rhombohedral C1 In2 Te1 [R3m], +2% biaxial strain in the (0001) plane
functional: PBEsol
E(ε) − E(0): 7.183 meV per atom
mean in-plane normal stress in the tension-positive convention: 2.529 GPa

monoclinic Ga3 In5 S3 Se5 [Pm]
functional: SevenNet-0+D3(BJ) (machine-learned potential)
Voigt–Reuss–Hill shear modulus: 13.92 GPa
Young's modulus (Voigt–Reuss–Hill average): 36.66 GPa
VRH Poisson's ratio: 0.317

tetragonal Ba1 Hf2 O6 Pb1 [P4/mmm]
functional: PBEsol
ΔH_f: -3.0 eV atom⁻¹

W3MoSi8 [P2/m], -2.4% biaxial strain in the (010) plane
functional: PBEsol
length of lattice vector a: 4.407 Å
b: 4.564 Å
lattice constant c: 7.645 Å
mass per unit volume: 9.417 g/cm3
mean nearest-neighbour distance: 2.535 Å
min. W–1NN distance: 2.541 Å

Rb2VAs [P212121]
functional: PBE
average volume per atom: 43 A^3/atom

rhombohedral Hf2 N5 Nb3 [R-3m]
functional: PET-OMat-S (machine-learned potential)
ΔH_f: -1.3 eV atom⁻¹

tetragonal STO
functional: SCAN
remark: doubtful: it includes the strain energy of another functional's geometry
energy difference ΔE with respect to the P63/mmc phase: -47.69 meV per atom

trigonal Al2 Cl1 P1 [P3m1]
functional: rev-vdW-DF2
average volume per atom: 28 A^3/atom

trigonal Cd2 Cu1 Mg1 O4 [P3m1]
functional: MACE-MPA-0 (machine-learned potential)
average volume per atom: 14 A^3/atom

orthorhombic dinickel germanide [Pnma], -1.5% biaxial strain in the (001) plane
functional: PBEsol
electronic DOS in a window of about ±0.4 eV centered on the Fermi energy: 0.490 states/eV per atom
E(ε) − E(0): 4.564 meV per atom
mean in-plane normal stress in the tension-positive convention: -4.036 GPa

orthorhombic HZO [Cmmm]
functional: SevenNet-0 (machine-learned potential)
average volume per atom: 13 A^3/atom

monoclinic Al3 As1 P1 Sb1 [Cm], +3% biaxial strain in the (001) plane
functional: PBEsol
calculated E_g: 0.9 eV